{"formula": "Mo1 P1", "sg": "P6₃/mmc", "xc": "DFT (LDA)", "density [g/cm³]": 7.521, "mean distance to the nearest neighbour [Å]": 2.434, "lattice constant a [Å]": 3.186, "lattice constant c [Å]": 6.377, "mean distance from the P site to its 6 nearest neighbours [Å]": 2.434, "experiment": "Mo1 P1 (hexagonal, P-6m2): density = 7.34 g/cm³ (298 K)"}
{"formula": "Ge1 S1", "case": "ultrathin sheet, biaxially strained in plane by +0.5%", "xc": "DFT-PBEsol", "lowest optical phonon at the zone centre (negative if imaginary) [cm⁻¹]": 84.29}
{"formula": "SiO2", "sg": "P1", "case": "+1% biaxial strain in the (001) plane", "xc": "PET-MAD-S 1.6 (machine-learned potential)", "energy relative to the unstrained cell [meV/atom]": 1.076, "mean in-plane stress, positive in tension [GPa]": 1.027}
{"formula": "HgSbSe2", "sg": "P3m1", "xc": "revTPSS", "density of states within about 0.2 eV of the Fermi level [states/eV per atom]": 0.627, "mean Fermi velocity [10⁵ m/s]": 2.593}
{"formula": "Au1 Br2 In1", "sg": "P3m1", "xc": "PBE+D3(BJ)", "remark": "doubtful", "density of states within about 0.2 eV of the Fermi level [states/eV per atom]": 0.087}
{"formula": "Al2 Ga3 N6 Sb1", "sg": "Cm", "xc": "DFT-PBE", "volume [Å³ per atom]": 12.3}
{"formula": "In1 Sb1", "sg": "Pmmn", "case": "-3% [010] uniaxial strain, lateral dimensions fixed", "xc": "DFT-PBE", "density of states within about 0.2 eV of the Fermi level [states/eV per atom]": 0.418, "mean Fermi velocity [10⁵ m/s]": 10.77, "uniaxial stress, positive in tension [GPa]": -3.219}
{"formula": "C2 Sn1 Zr1", "sg": "P-4m2", "xc": "MACE-MPA-0 (machine-learned potential)", "bulk modulus [GPa]": 101}